Computed values

We ran HSE on NiRhSi₄ [R3̄m] and found that its elastic constant C33 is 278.6 GPa, its elastic constant C44 is 50.15 GPa, its VRH Poisson's ratio is 0.370, its longitudinal wave speed cL in a polycrystal is 6.633 km/s, its speed of sound (shear waves, polycrystal) is 3.013 km/s and its θD from elastic constants is 421.0 K.